Computed values

[DFT (r2SCAN)] O impurity in the coherent twin boundary (Σ3 [1-10](111) symmetric tilt) of FCC Rh, interstitial segregant, 3.2 atoms/nm² of boundary (remark: the solute's site lies off the boundary plane): d_min(O-Rh) = 1.91 angstrom, Bader charge of the O solute = -0.87 e, segregation-induced normal expansion of the grain boundary, relative to the undecorated boundary = 0.24 angstrom